When an O atom (in O2; bonded to O, and to Si of the surface; one of 2 alike) of reacted O2 (inserted into a surface Si-Si bond) on Si0.5Ge0.5(100), with OH on each dimer's Si and H on its Ge, on alternate sides of the row (coverage 0.82 per nm²) is calculated with r²SCAN ΔSCF on r²SCAN+rVV10 geometries (remark: not checked against measurements; one random arrangement of the alloy; other products may be lower), the initial-state part of BE(O 1s) − BE(1s of O bonded to 2 H in H2O gas) is 1.26 eV.
We ran r2SCAN meta-GGA on an O atom (bonded to 3 In and 1 Zn; 2.61 Å from the defect) at an O vacancy holding one H (charge -1; as H on metal; the missing O was bonded to 3 In and 1 Ga; nearest metals Ga at 1.6 Å, In at 2.2 Å, In at 2.4 Å, In at 2.5 Å and Ga at 3.4 Å) in amorphous indium gallium zinc oxide with an atomic ratio of In:Ga:Zn = 2:1:2 (remark: not checked against measurements; a learned potential made the glass; the structure isn't a minimum in HSE06; it may ionize in a larger cell; metals trap two of the electrons, and in HSE06 such forms are almost never as stable as charge +1; without the cell's charged background, about 0.2 eV higher per unit of positive charge; with the core hole its sign may differ) and found that its O 1s BE shift (initial state only) vs. mean O BE of the defect-free film is 0.63 eV and its initial-state O 1s core-level binding energy shift relative to the same atom in the defect-free structure is 0.13 eV.
We ran transition-state theory on rev-vdW-DF2//r²SCAN+rVV10 on (cyclopentadienyl)trimethoxohafnium adsorbed on a full inhibitor layer of (dimethylamino)trimethylsilane (bound by SiMe3(NMe2) → SiC5H14N* + ½ H2; 1.9 per nm²), less one molecule per cell, on pristine Ru(0001) (1.57 nm² surface unit cell, gas-phase pressure of 10 Pa) (remark: not checked against measurements; with estimated vibrations) and found that its log10 of the equilibrium fractional coverage by the intact molecule at 250 °C, ignoring reactions is -0.5.
When an O atom (bonded to 1 In, 1 Ga and 2 Zn; 3.26 Å from the defect) at an O vacancy (charge 0; the missing O was bonded to 2 In, 1 Ga and 1 Zn; nearest metals Zn at 1.5 Å, Ga at 1.6 Å, In at 2.3 Å, In at 2.6 Å and Zn at 3.8 Å) in low-density amorphous structure of InGaZnO4 at 5.53 grams per cubic centimetre is calculated with HSE06 on r²SCAN geometries (remark: such values missed their lab check; a learned potential made the glass; the sign means little, as η is near 1), the electric quadrupole coupling constant C_Q of the O-17 nucleus is -4.00 MHz.
We ran HSE06 on r²SCAN geometries on an O atom (bonded to 1 In and 2 Ga; 2.74 Å from the defect) at interstitial H (charge -1; as a hydroxyl; nearest metals In at 2.6 Å, In at 2.6 Å, Ga at 2.6 Å, In at 3.0 Å and In at 3.1 Å) in amorphous indium gallium zinc oxide with an atomic ratio of In:Ga:Zn = 2:1:1 (remark: such values missed their lab check; a learned potential made the glass; it may ionize in a larger cell; metals trap two of the electrons, and in HSE06 such forms are almost never as stable as charge +1; includes a lasting rearrangement of the glass) and found that its electric quadrupole coupling constant C_Q of the O-17 nucleus is 5.32 MHz.
We ran ωB97M-V/SMD//B3LYP-D4 on the third transition state in the aqueous cleavage of the Si-O bond of SiF3-OSiH3 (a cluster model of SiO2) by HF with H3O⁺ (3 further explicit waters, etchant at 1 mol/L, its parts already together, associative path; at this point: Si-O breaks) and found that its Wiberg bond index (WBI) for the Si-O bond to the departing group is 0.17, its IAO-derived charge of the silicon center is 2.14 e and its leaving O atom charge (IAO) is -0.86 e.
We ran transition-state theory on optB88-vdW//r²SCAN+rVV10 on methoxo(methyl)bis(methylcyclopentadienyl)hafnium adsorbed on a full inhibitor layer of bis(dimethylamino)dimethylsilane (bound by SiMe2(NMe2)2 + H* → SiC4H12N* + C2H7N; 1.7 per nm²), less one molecule per cell, on amorphous HfO2 with 6.7 OH/nm² (1.19 nm² of surface per supercell) (remark: not checked against measurements; one patch of a glass that a learned potential made; with estimated vibrations) and found that its molecular desorption activation energy from the local Arrhenius slope at 250 °C is 1.59 eV, its log10 of the rate constant for non-dissociative desorption in s⁻¹ at 150 °C is -0.2, its log10 of the rate constant for non-dissociative desorption in s⁻¹ at 250 °C is 3.4 and its log10 of the rate constant for non-dissociative desorption in s⁻¹ at 350 °C is 5.9.
We ran r²SCAN on HSE06 geometries on the (Sb_Si + C_i) complex in silicon-I (charge 0, spin 1/2, about Cs symmetry, nucleus: Si with 4 Si at 2.33 to 2.36 Å, 3.71 Å from the atom with the most spin, mean of 2 alike) (remark: the isotropic part lacks core polarization) and found that its ²⁹Si Fermi contact term is -22.8 MHz and its ²⁹Si dipolar hyperfine coupling T (A∥ = a_iso + 2T) is -3.09 MHz.